reaction CH3OH* → CH3* + OH* on Ir(111) precovered with 1.9 (EtCp) per nm², lateral cell area: 1.61 nm² by optB88-vdW//rev-vdW-DF2 (remark: the same calculation in rev-vdW-DF2 missed its lab check on clean surfaces' barriers; it binds differently on the clean surface; the clean surface's cell may differ in width) → change in apparent activation energy relative to the clean surface, both measured from the gas phase -0.15 eV